According to PBEsol, the band of the antisymmetric deformation of SiH3 bonded to Si (2 modes per cell) at the reacting site after the step SiH4(g) → SiH3* + H* (at two bonded surface atoms (bare Si and bare Si)) on otherwise H-covered Si(110) (1.3 nm² cell) (remark: the product may have lower forms) has a mean harmonic wavenumber weighted by IR intensity of 882 cm⁻¹.
According to r2SCAN, a complex of Mg on the Si site and B on the Si site in alpha-quartz silicon(IV) oxide [P3₂21, trigonal] (charge -1, C1 symmetry, local vibrational mode: the 3rd highest of 4, in a phonon gap) (remark: its lab check passed, but had no case like this) has a harmonic frequency ω of 927 cm⁻¹ and a harmonic vibrational frequency with the defect's ¹¹B replaced by ¹⁰B of 935 cm⁻¹.